First-principles data

B12AsP in No. 160 was studied in DFT-PBEsol, where its ε(0) equals 8.0.

Ba2TiSnO6 in No. 225 was studied in DFT-PBE, where its ε(0) equals 36.9.